Task: estimate the Boltzmann equation in r2SCAN, with Lu's mass set to 138.9 result for cubic Lu3Au3Sb4 (I-43d) (temperature: 300, mass of: Lu, mass: 138.9).
Answer: average phonon linewidth-to-frequency ratio at 300 K from the r2SCAN Boltzmann transport equation with the mass of one element modified 1.98 %, 4-phonon to total scattering rate ratio τ_4ph⁻¹/τ_tot⁻¹ for heat-carrying modes with one element's mass rescaled (phonon BTE, r2SCAN, 300 K) 6.0 % and phonon mean free path at 50% cumulative lattice thermal conductivity at 300 K (BTE, r2SCAN, one element's mass changed) 31.9 nm

Task: estimate the r²SCAN result for tetragonal NaLa5Te8 (I-4).
Answer: highest Γ-point phonon frequency without LO–TO splitting 134 cm-1, position of the strongest Raman peak between 120 and 400 cm⁻¹ 124 cm-1, absolute Raman efficiency of the dominant line in the 120–400 cm⁻¹ window 158.2 10⁻⁹ per cm and steradian, area of the dominant Raman band in the 120–400 cm⁻¹ window normalised to the whole-spectrum area 2 % and total Raman dS/dΩ (non-LO modes, 120–400 cm⁻¹) 738.4 10⁻⁹ per cm and steradian

Task: estimate the r²SCAN result for Ti5CoSb2 (I4/mcm).
Answer: cell volume per atom 17.3 A^3/atom

Q: What does Boltzmann equation in r2SCAN give for tetragonal AgCuZnSnTe4 (I-4) (temperature: 300)?
A: The κ_l,avg (300 K, phonon BTE, r2SCAN) is 3.52 W m-1 K-1, the lattice thermal conductivity along the least conductive direction at 300 K (BTE, r2SCAN) is 3.36 W m-1 K-1, the ratio of κ_L in the most conductive direction to that in the least conductive at 300 K (Boltzmann transport, r²SCAN) is 1.07 and the average frequency-normalised phonon broadening at 300 K at the r2SCAN level is 2.3 %.

Task: estimate the r²SCAN result for a (107) slab of tetragonal Mg3Au2 (I4/mmm).
Answer: surface energy σ 0.90 J/m²

Q: What does r²SCAN give for tetragonal NaInSe2 (I-42d)?
A: The magnetic moment per atom is 0.00 μ_B/atom.

Q: What does isotropic Eliashberg theory in r2SCAN give for orthorhombic Nb5Ga (Cmmm)?
A: The superconducting critical temperature T_c from the isotropic Eliashberg equations is 6.2 K.

Q: What does Boltzmann equation in r2SCAN+rVV10 give for orthorhombic Sr2ZnS3 (Pnma)?
A: The wave-like tunneling fraction of the lattice thermal conductivity at 300 K from the Boltzmann transport equation with r2SCAN is 8.08 %, the ratio of κ_L in the most conductive direction to that in the least conductive at 300 K (Boltzmann transport, r²SCAN) is 2.09, the lattice thermal conductivity along the least conductive direction at 300 K (BTE, r2SCAN) is 1.71 W m-1 K-1, the average phonon broadening relative to mode frequency at 300 K from the BTE with the r2SCAN functional is 1.76 % and the κ_l,avg (300 K, phonon BTE, r2SCAN) is 2.44 W m-1 K-1.

Task: estimate the Boltzmann equation in PET-OMat, on a structure that the potential relaxed and DFT didn't result for orthorhombic CoPt3O6 (Cmmm) (temperature: 300) (remark: without scattering by spins).
Answer: lattice thermal conductivity along the b axis at 300 K from the Boltzmann transport equation with a machine-learning potential 23.51 W m-1 K-1 and lattice thermal conductivity along [001] at 300 K obtained by solving the BTE with MLIP force constants 44.08 W m-1 K-1

Task: estimate the r²SCAN result for La3O3Se (R-3).
Answer: crystal density 5.88 g/cm3, energy relative to competing phases 24 meV per atom and energy of cohesion 6.54 eV/atom

Task: estimate the AMSET without the carriers' screening of phonons (r2SCAN's bands fitted to HSE06's, with spin-orbit coupling) result for orthorhombic SrAl2SiO3N2 (P2_12_12_1).
Answer: relative contribution of polar optical phonons to electron scattering in the pure crystal at 600 K 99 %, best-to-worst-axis S²σ ratio at 600 K from AMSET, at the electron concentration that maximizes the best-axis S²σ 1.2, maximum n-type power factor along the best axis at 600 K (AMSET) 1.6 μW/(cm K²), electrical conductivity at an electron concentration of 10¹⁹ cm⁻³ and 600 K (AMSET) 15 S/cm and electron mobility at n = 10¹⁹ cm⁻³ and 600 K (AMSET) 10 cm² V⁻¹ s⁻¹

Q: What does r²SCAN give for orthorhombic Rb2Sn3O7 (Pnma)?
A: The shear modulus is 46 GPa and the elastic modulus (E) is 118 GPa.